Relaxed structures from a DFT study of O on C's site at the Si core of the Lomer edge dislocation in SiC (F-43m)

They can include metastable forms and reference structures, such as a clean host or a free molecule. Learned potentials proposed many of the starting structures, and made any amorphous part.

The defect in the dipole's cell (C279OSi280, charge +1, net moment 1 μB), relaxed in r2SCAN:
560
Lattice="15.3561 -15.482 -1.5404 15.3562 15.482 1.5401 0 0 12.3218" pbc="T T T"
Si 15.327 -13.826 0
C 13.929 -12.656 -0.001
C 17.002 -12.739 -0.006
Si 15.753 -9.399 -0.001
Si 18.835 -9.439 -0.001
Si 12.739 -9.319 0
Si 9.731 -9.209 0
C 14.28 -8.266 0
C 17.319 -8.306 -0.001
C 20.435 -8.346 0.001
C 8.188 -8.197 0
C 11.27 -8.206 0
Si 6.642 -5.166 0
Si 9.714 -5.152 0
Si 12.729 -5.069 0
Si 15.729 -4.988 0
Si 18.819 -4.945 0
Si 21.964 -4.874 0
Si 25.117 -4.876 0
C 8.168 -4.16 0
C 5.168 -4.061 0
C 11.187 -4.053 0
C 14.159 -3.905 0
C 17.212 -3.859 0
C 20.337 -3.788 0
C 26.743 -3.792 0
C 23.541 -3.69 0
Si 6.977 -0.995 0
Si 9.306 -1.02 0
Si 3.979 -0.927 0
Si 12.194 -0.676 0
Si 1.102 -0.616 0
Si 15.249 -0.584 0
Si 18.355 -0.516 0
Si 28.726 -0.523 0
Si 21.551 -0.364 0
Si 25.536 -0.366 0
C 15.073 -14.909 1.54
Si 14.079 -11.566 1.54
Si 17.135 -11.639 1.536
C 18.774 -10.568 1.533
C 15.675 -10.496 1.537
C 12.682 -10.375 1.54
Si 8.186 -7.186 1.54
Si 11.268 -7.183 1.539
Si 14.286 -7.196 1.54
Si 17.326 -7.192 1.54
Si 20.435 -7.196 1.541
Si 23.544 -7.197 1.542
C 6.638 -6.178 1.54
C 9.727 -6.169 1.538
C 12.775 -6.116 1.539
C 15.787 -6.083 1.54
C 18.866 -6.072 1.54
C 21.988 -6.031 1.541
Si 8.161 -3.147 1.529
Si 5.227 -3.036 1.549
Si 11.112 -3.01 1.537
Si 14.036 -2.821 1.54
Si 17.094 -2.758 1.54
Si 20.254 -2.664 1.54
Si 26.824 -2.668 1.541
Si 23.54 -2.534 1.54
C 6.721 -1.999 1.532
C 9.586 -2.036 1.533
C 12.435 -1.755 1.54
C 15.459 -1.67 1.54
C 18.557 -1.611 1.54
C 28.52 -1.617 1.541
C 21.77 -1.479 1.54
C 25.314 -1.48 1.54
Si 10.164 1.442 1.546
Si 3.082 1.575 1.535
Si 13.333 1.598 1.541
Si 16.42 1.66 1.54
Si 19.441 1.757 1.54
Si 27.655 1.756 1.54
Si 22.258 2.084 1.54
Si 24.837 2.084 1.54
C 4.845 2.641 1.516
C 11.6 2.663 1.542
C 14.764 2.757 1.54
C 17.817 2.828 1.54
C 20.704 3.046 1.54
C 26.393 3.046 1.54
C 23.548 3.321 1.54
Si 6.629 5.966 1.544
Si 9.759 5.962 1.544
Si 12.904 6.039 1.541
Si 15.983 6.081 1.541
Si 18.994 6.158 1.54
Si 22.004 6.271 1.54
C 8.192 7.121 1.542
C 11.301 7.133 1.541
C 14.415 7.173 1.54
C 17.454 7.213 1.54
C 20.461 7.271 1.54
Si 18.985 10.397 1.54
Si 12.901 10.528 1.54
Si 15.98 10.47 1.54
C 17.541 11.548 1.54
C 14.504 11.611 1.54
C 3.85 -1.848 1.591
Si 6.399 1.575 1.599
C 8.205 2.46 1.559
C 5.934 0.405 3.024
Si 15.317 -13.823 3.08
C 13.921 -12.654 3.08
C 16.977 -12.729 3.079
Si 15.751 -9.4 3.079
Si 18.834 -9.443 3.079
Si 12.738 -9.319 3.08
Si 9.73 -9.209 3.08
C 14.279 -8.266 3.079
C 17.318 -8.308 3.078
C 20.433 -8.348 3.081
C 8.188 -8.196 3.08
C 11.269 -8.205 3.08
Si 6.647 -5.167 3.081
Si 9.715 -5.151 3.075
Si 12.73 -5.07 3.079
Si 15.73 -4.989 3.08
Si 18.819 -4.945 3.081
Si 21.964 -4.874 3.081
Si 25.119 -4.875 3.081
C 8.17 -4.156 3.07
C 5.175 -4.068 3.086
C 11.189 -4.052 3.077
C 14.16 -3.905 3.08
C 17.212 -3.859 3.08
C 20.337 -3.788 3.081
C 26.745 -3.791 3.081
C 23.542 -3.69 3.081
Si 7.046 -1.028 3.088
Si 9.341 -1.036 3.082
Si 4.164 -0.696 3.069
Si 12.202 -0.677 3.082
Si 1.12 -0.595 3.08
Si 15.252 -0.584 3.081
Si 18.356 -0.516 3.081
Si 28.731 -0.519 3.08
Si 21.551 -0.364 3.081
Si 25.537 -0.365 3.08
C 10.477 0.382 3.082
C 2.809 0.509 3.077
C 13.576 0.516 3.081
C 16.665 0.575 3.08
C 19.762 0.672 3.08
C 27.331 0.672 3.08
C 22.728 1.068 3.08
C 24.365 1.068 3.081
Si 8.21 3.621 3.101
Si 4.928 3.767 3.081
Si 11.474 3.768 3.084
Si 14.611 3.849 3.081
Si 17.66 3.915 3.081
Si 20.611 4.097 3.081
Si 26.482 4.099 3.08
Si 23.547 4.285 3.08
C 6.607 4.799 3.084
C 9.788 4.8 3.086
C 12.973 4.923 3.081
C 16.068 4.99 3.081
C 19.056 5.105 3.081
C 22.016 5.267 3.08
C 25.077 5.268 3.08
Si 11.294 8.282 3.082
Si 14.399 8.281 3.082
Si 17.44 8.278 3.082
Si 20.458 8.289 3.081
C 12.86 9.404 3.082
C 15.934 9.387 3.084
C 18.95 9.358 3.082
C 9.742 9.45 3.082
Si 17.633 12.6 3.103
Si 14.615 12.71 3.082
C 16.246 13.792 3.084
C 15.071 -14.909 4.621
Si 14.076 -11.565 4.621
Si 17.127 -11.634 4.621
C 18.765 -10.562 4.621
C 15.669 -10.492 4.621
C 12.679 -10.374 4.621
Si 8.188 -7.185 4.621
Si 11.269 -7.182 4.619
Si 14.287 -7.197 4.62
Si 17.327 -7.194 4.621
Si 20.434 -7.197 4.621
Si 23.544 -7.198 4.621
C 6.642 -6.178 4.621
C 9.728 -6.167 4.617
C 12.776 -6.116 4.619
C 15.788 -6.084 4.62
C 18.866 -6.073 4.621
C 21.988 -6.031 4.621
Si 8.184 -3.167 4.62
Si 5.25 -3.02 4.622
Si 11.124 -3.015 4.621
Si 14.041 -2.822 4.621
Si 17.096 -2.758 4.621
Si 20.256 -2.664 4.621
Si 26.83 -2.667 4.621
Si 23.543 -2.534 4.621
C 6.765 -2.038 4.619
C 9.603 -2.045 4.62
C 3.933 -1.761 4.619
C 12.444 -1.757 4.621
C 15.464 -1.67 4.621
C 18.559 -1.611 4.621
C 28.53 -1.614 4.621
C 21.772 -1.479 4.621
C 25.317 -1.48 4.621
Si 10.147 1.441 4.623
Si 6.251 1.454 4.616
Si 3.054 1.595 4.62
Si 13.331 1.598 4.621
Si 16.42 1.66 4.621
Si 19.441 1.756 4.621
Si 27.652 1.757 4.621
Si 22.258 2.084 4.621
Si 24.836 2.084 4.621
C 8.193 2.424 4.62
C 4.789 2.657 4.617
C 11.596 2.659 4.621
C 14.764 2.757 4.621
C 17.817 2.828 4.621
C 20.703 3.046 4.621
C 26.39 3.047 4.621
C 23.547 3.321 4.621
Si 6.625 5.96 4.625
Si 9.758 5.96 4.625
Si 12.903 6.039 4.622
Si 15.984 6.081 4.621
Si 18.995 6.158 4.621
Si 22.004 6.271 4.621
C 8.189 7.119 4.622
C 11.301 7.133 4.623
C 14.416 7.172 4.622
C 17.455 7.213 4.622
C 20.462 7.271 4.621
Si 18.989 10.396 4.626
Si 12.904 10.53 4.622
Si 15.982 10.47 4.63
C 17.543 11.541 4.639
C 14.509 11.612 4.623
Si 15.317 -13.823 6.161
C 13.921 -12.654 6.161
C 16.977 -12.729 6.163
Si 15.751 -9.4 6.162
Si 18.834 -9.443 6.162
Si 12.738 -9.318 6.161
Si 9.731 -9.209 6.161
C 14.279 -8.266 6.162
C 17.318 -8.308 6.163
C 20.433 -8.348 6.161
C 8.19 -8.196 6.161
C 11.269 -8.202 6.161
Si 6.65 -5.164 6.161
Si 9.722 -5.156 6.161
Si 12.734 -5.072 6.161
Si 15.732 -4.99 6.161
Si 18.82 -4.946 6.161
Si 21.965 -4.874 6.161
Si 25.121 -4.875 6.161
C 8.182 -4.168 6.161
C 5.178 -4.06 6.161
C 11.195 -4.056 6.161
C 14.164 -3.906 6.161
C 17.214 -3.86 6.161
C 20.339 -3.789 6.161
C 26.749 -3.791 6.161
C 23.544 -3.69 6.161
Si 7.041 -1.035 6.161
Si 9.34 -1.036 6.161
Si 4.178 -0.68 6.161
Si 12.201 -0.677 6.161
Si 1.126 -0.587 6.161
Si 15.252 -0.584 6.161
Si 18.356 -0.516 6.161
Si 28.733 -0.518 6.161
Si 21.552 -0.364 6.161
Si 25.538 -0.365 6.161
C 5.905 0.384 6.161
C 10.477 0.381 6.161
C 2.805 0.513 6.161
C 13.576 0.516 6.161
C 16.665 0.575 6.161
C 19.763 0.672 6.161
C 27.33 0.672 6.161
C 22.728 1.068 6.161
C 24.365 1.068 6.161
Si 8.192 3.592 6.161
Si 4.913 3.767 6.161
Si 11.47 3.765 6.161
Si 14.61 3.849 6.161
Si 17.66 3.915 6.161
Si 20.612 4.097 6.161
Si 26.481 4.099 6.161
Si 23.547 4.286 6.161
C 6.599 4.791 6.161
C 9.781 4.791 6.161
C 12.971 4.92 6.161
C 16.068 4.989 6.161
C 19.056 5.105 6.161
C 22.016 5.267 6.161
C 25.077 5.269 6.161
Si 11.296 8.283 6.162
Si 14.401 8.281 6.164
Si 17.442 8.278 6.163
Si 20.461 8.289 6.162
C 12.863 9.405 6.162
C 15.937 9.385 6.167
C 18.954 9.356 6.164
C 9.743 9.451 6.161
Si 17.684 12.649 6.162
Si 14.631 12.717 6.161
C 16.268 13.806 6.161
C 15.073 -14.909 7.702
Si 14.079 -11.565 7.702
Si 17.135 -11.639 7.705
C 18.774 -10.568 7.708
C 15.675 -10.496 7.704
C 12.682 -10.374 7.702
Si 8.188 -7.185 7.702
Si 11.269 -7.182 7.703
Si 14.287 -7.196 7.702
Si 17.327 -7.192 7.702
Si 20.435 -7.196 7.7
Si 23.545 -7.197 7.699
C 6.642 -6.178 7.701
C 9.728 -6.166 7.705
C 12.776 -6.116 7.703
C 15.788 -6.083 7.702
C 18.867 -6.073 7.701
C 21.988 -6.031 7.701
Si 8.184 -3.167 7.702
Si 5.25 -3.02 7.7
Si 11.124 -3.015 7.701
Si 14.041 -2.822 7.701
Si 17.096 -2.758 7.701
Si 20.256 -2.664 7.701
Si 26.83 -2.667 7.701
Si 23.543 -2.534 7.701
C 6.765 -2.038 7.703
C 9.603 -2.045 7.702
C 3.932 -1.761 7.703
C 12.444 -1.757 7.701
C 15.464 -1.67 7.701
C 18.559 -1.611 7.701
C 28.53 -1.614 7.701
C 21.772 -1.479 7.701
C 25.317 -1.48 7.701
Si 10.147 1.441 7.699
Si 6.251 1.454 7.706
Si 3.054 1.595 7.702
Si 13.331 1.598 7.701
Si 16.42 1.66 7.701
Si 19.441 1.756 7.701
Si 27.652 1.757 7.701
Si 22.258 2.084 7.701
Si 24.836 2.085 7.701
C 8.193 2.424 7.702
C 4.789 2.657 7.705
C 11.596 2.659 7.701
C 14.764 2.757 7.701
C 17.817 2.828 7.701
C 20.704 3.046 7.701
C 26.39 3.047 7.701
C 23.547 3.321 7.701
Si 6.625 5.96 7.698
Si 9.758 5.959 7.697
Si 12.903 6.038 7.7
Si 15.984 6.08 7.701
Si 18.996 6.157 7.701
Si 22.006 6.271 7.701
C 8.19 7.119 7.7
C 11.301 7.133 7.7
C 14.415 7.17 7.701
C 17.455 7.21 7.701
C 20.464 7.27 7.701
Si 18.997 10.403 7.701
Si 12.909 10.532 7.701
Si 15.995 10.483 7.701
C 14.517 11.617 7.701
C 17.567 11.568 7.701
Si 15.327 -13.826 9.242
C 13.929 -12.655 9.242
C 17.002 -12.739 9.247
Si 15.753 -9.399 9.243
Si 18.835 -9.439 9.242
Si 12.739 -9.319 9.242
Si 9.731 -9.209 9.242
C 14.28 -8.266 9.242
C 17.319 -8.306 9.242
C 20.436 -8.346 9.241
C 8.189 -8.196 9.242
C 11.27 -8.205 9.242
Si 6.647 -5.167 9.241
Si 9.715 -5.15 9.248
Si 12.73 -5.069 9.243
Si 15.73 -4.988 9.242
Si 18.82 -4.945 9.241
Si 21.965 -4.874 9.241
Si 25.119 -4.876 9.241
C 5.175 -4.068 9.236
C 11.189 -4.052 9.245
C 14.16 -3.905 9.242
C 17.213 -3.859 9.241
C 20.338 -3.788 9.241
C 26.745 -3.792 9.241
C 23.542 -3.69 9.241
Si 7.046 -1.028 9.234
Si 9.341 -1.036 9.241
Si 12.202 -0.677 9.24
Si 1.12 -0.595 9.243
Si 15.252 -0.584 9.241
Si 18.356 -0.516 9.241
Si 28.731 -0.519 9.241
Si 21.552 -0.364 9.241
Si 25.538 -0.365 9.241
C 10.477 0.382 9.24
C 2.809 0.509 9.245
C 13.576 0.516 9.241
C 16.665 0.575 9.241
C 19.763 0.672 9.241
C 27.331 0.672 9.241
C 22.728 1.068 9.241
C 24.365 1.068 9.241
Si 8.209 3.621 9.222
Si 4.927 3.767 9.241
Si 11.474 3.767 9.238
Si 14.611 3.849 9.241
Si 17.66 3.915 9.241
Si 20.612 4.097 9.241
Si 26.482 4.099 9.241
Si 23.547 4.285 9.241
C 6.607 4.798 9.238
C 9.788 4.8 9.237
C 12.973 4.921 9.241
C 16.068 4.989 9.242
C 19.056 5.104 9.241
C 22.017 5.267 9.242
C 25.078 5.269 9.242
Si 11.296 8.282 9.24
Si 14.401 8.28 9.238
Si 17.442 8.278 9.239
Si 20.461 8.289 9.241
C 12.862 9.404 9.24
C 15.936 9.385 9.235
C 18.954 9.356 9.238
C 9.743 9.451 9.241
Si 17.684 12.649 9.24
Si 14.631 12.717 9.242
C 16.268 13.806 9.242
C 8.17 -4.156 9.252
Si 4.164 -0.696 9.253
C 5.934 0.405 9.298
C 3.85 -1.848 10.732
Si 6.399 1.575 10.724
C 15.074 -14.912 10.782
Si 14.082 -11.566 10.782
Si 17.14 -11.637 10.782
C 18.777 -10.562 10.782
C 15.678 -10.496 10.782
C 12.684 -10.376 10.782
Si 8.186 -7.186 10.782
Si 11.269 -7.183 10.783
Si 14.287 -7.196 10.782
Si 17.326 -7.191 10.782
Si 20.436 -7.195 10.782
Si 23.545 -7.197 10.781
C 6.638 -6.178 10.782
C 9.727 -6.169 10.784
C 12.775 -6.116 10.782
C 15.787 -6.082 10.782
C 18.867 -6.072 10.782
C 21.988 -6.03 10.782
Si 8.161 -3.147 10.793
Si 5.227 -3.036 10.773
Si 11.112 -3.01 10.785
Si 14.036 -2.821 10.782
Si 17.094 -2.758 10.782
Si 20.255 -2.664 10.782
Si 26.824 -2.668 10.781
Si 23.541 -2.535 10.782
C 6.721 -1.998 10.79
C 9.586 -2.036 10.789
C 12.435 -1.755 10.782
C 15.46 -1.67 10.782
C 18.557 -1.611 10.782
C 28.52 -1.617 10.781
C 21.771 -1.48 10.782
C 25.314 -1.48 10.782
Si 10.164 1.441 10.776
Si 3.082 1.575 10.787
Si 13.333 1.598 10.781
Si 16.42 1.66 10.782
Si 19.441 1.756 10.782
Si 27.655 1.757 10.781
Si 22.259 2.084 10.782
Si 24.837 2.084 10.782
C 8.205 2.46 10.763
C 4.845 2.641 10.806
C 11.6 2.663 10.781
C 14.764 2.757 10.782
C 17.817 2.828 10.782
C 20.704 3.046 10.782
C 26.393 3.047 10.782
C 23.548 3.321 10.782
Si 6.629 5.966 10.778
Si 9.759 5.962 10.778
Si 12.904 6.039 10.781
Si 15.984 6.081 10.781
Si 18.995 6.158 10.781
Si 22.005 6.271 10.782
C 8.192 7.121 10.78
C 11.301 7.133 10.781
C 14.416 7.172 10.78
C 17.455 7.213 10.781
C 20.462 7.271 10.781
Si 18.989 10.396 10.777
Si 12.904 10.529 10.78
Si 15.982 10.47 10.772
C 17.543 11.541 10.763
C 14.508 11.612 10.779
C 10.462 0.388 12.322
C 2.834 0.486 12.322
C 13.571 0.516 12.322
C 16.663 0.575 12.322
O 6.428 0.708 12.322
C 19.762 0.672 12.322
C 27.331 0.672 12.322
C 22.728 1.068 12.322
C 24.365 1.068 12.322
Si 8.207 3.629 12.322
Si 4.936 3.784 12.322
Si 11.475 3.767 12.322
Si 14.611 3.849 12.322
Si 17.66 3.915 12.322
Si 20.612 4.097 12.322
Si 26.484 4.098 12.322
Si 23.547 4.285 12.322
C 6.612 4.807 12.322
C 9.788 4.798 12.322
C 12.973 4.923 12.322
C 16.068 4.99 12.322
C 19.056 5.105 12.322
C 22.016 5.267 12.322
C 25.078 5.268 12.322
Si 11.295 8.282 12.322
Si 14.4 8.281 12.321
Si 17.44 8.278 12.321
Si 20.458 8.289 12.321
C 12.86 9.404 12.321
C 15.934 9.387 12.319
C 18.951 9.358 12.321
C 9.742 9.45 12.322
Si 17.633 12.6 12.299
Si 14.615 12.71 12.321
C 16.246 13.792 12.318
